Simulation summary

With SevenNet-l3i5+D3(BJ) (machine-learned potential), we obtain for zirconium silicate (ZrSiO4) (P2) an enthalpy of formation of -2.9 eV atom⁻¹. In the lab, ZrSiO4 (phase not stated) shows a formation enthalpy of -2033 kJ/mol (298 K).
Calculations on Nb1 Te4 W1 (P-6m2) with rev-vdW-DF2 yield an enthalpy of formation of -0.2 eV atom⁻¹.
Calculations on Ag2 Al2 Co1 (R-3m) (spins ferromagnetic) with LAK (remark: doubtful: it includes the strain energy of another functional's geometry) yield an enthalpy of formation of 0.0 eV atom⁻¹.
With MACE-MPA-0 (machine-learned potential), we obtain for Co11 Ta5 (P4mm) an enthalpy of formation of -0.1 eV atom⁻¹.